Computed values

Within PBEsol+DMFT, a neutral P vacancy (next to 6 Hf and 3 Rh) in HfRhP (space group P31m) (27-atom cell) is found to have a max. long-lived d moment (PM state) of 0.066 μB and a maximum instantaneous local moment of a d shell of 1.215 μB.
Within PBEsol+DMFT, a neutral vacant W site (site 2 of 2) in WIr2Co (space group Amm2, No. 38) (calculated in a cell of 32 atoms) is found to have a max. long-lived d moment (PM state) of 0.342 μB and a maximum instantaneous local moment of a d shell of 1.525 μB.
Within PBEsol+DMFT, neutral interstitial B in V4AlSe8 (space group F-43m, No. 216) (calculated in a cell of 26 atoms) is found to have a max. long-lived d moment (PM state) of 1.323 μB and a maximum instantaneous local moment of a d shell of 2.214 μB.
CoSeS (space group P213, No. 198) was studied in PBEsol+DMFT, where its max. long-lived d moment (PM state) equals 0.524 μB, its maximum instantaneous local moment of a d shell equals 1.444 μB and its effective mass enhancement equals 1.868.
A 2D sheet of TaMn2S6 (space group C2/m, No. 12) (number of layers: 2) was studied in PBEsol+DMFT, where its max. long-lived d moment (PM state) equals 2.697 μB and its maximum instantaneous local moment of a d shell equals 3.019 μB.
Within PBEsol+DMFT, Br substituting for S (site 2 of 3) in V2S3 (space group P-1) (1 in 18) is found to have a max. long-lived d moment (PM state) of 2.137 μB and a maximum instantaneous local moment of a d shell of 2.529 μB.
Within PBEsol+DMFT, a neutral Fe vacancy in Mn3FeSi4 (space group R3) (32-atom cell) is found to have a max. long-lived d moment (PM state) of 0.935 μB and a maximum instantaneous local moment of a d shell of 2.086 μB.
Ag substituting for Ni (next to 4 Mn, 4 Ni and 4 Pt) in Mn3Co2Pt3Ni4 (space group P4mm) (25% Ag) was studied in PBEsol+DMFT, where its max. long-lived d moment (PM state) equals 3.910 μB and its maximum instantaneous local moment of a d shell equals 4.006 μB.
Within PBEsol+DMFT, T′-La2CuO4 (space group I4/mmm, No. 139) is found to have a max. long-lived d moment (PM state) of 0.166 μB and a maximum instantaneous local moment of a d shell of 0.743 μB.
Within PBEsol+DMFT, Bi replacing Te (site 3 of 3) in TiPt2Se3Te3 (space group P3m1, No. 156) (substitution level 1/12) is found to have a max. long-lived d moment (PM state) of 0.377 μB and a maximum instantaneous local moment of a d shell of 1.491 μB.
MgMn2F6(0001) (space group R-3, No. 148) (15.2 Å slab) was studied in PBEsol+DMFT, where its max. long-lived d moment (PM state) equals 4.932 μB and its maximum instantaneous local moment of a d shell equals 4.939 μB.
Within PBEsol+DMFT, K3Mn2O8 (space group R-3m, No. 166) is found to have a max. long-lived d moment (PM state) of 0.504 μB and a maximum instantaneous local moment of a d shell of 1.808 μB.